1. a Zn vacancy with added H near the interface of amorphous HfO2 on amorphous InGaZn4O7, 2.2 Å into the amorphous InGaZn4O7 from interface 1: DFT-HSE06 (remark: one site in one model; the passivant doesn't stay bonded at the defect; the defect moves or rebonds away from this site; this method missed its lab check) one third of the trace of the 17O hyperfine tensor A, atom with the most spin, charge state +2 -52.6 MHz
2. H-covered Si(110) with one adatom bound to each topmost Si, etch step (*Si)(*SiH)2SiH + NH3(g) → (*SiH)2SiH(NH2) + *SiH (NH3 breaking the Si-Si back bond), computational cell spanning 1.25 nm² in the surface plane: rev-vdW-DF2//r2SCAN+rVV10 (remark: not checked against measurements) energy change on adsorption of the intact reactant (negative if bound) -0.14 eV, ΔE<sub>rxn</sub> from isolated reactants to product 0.22 eV, product energy relative to the separated reactants at the best site found 0.18 eV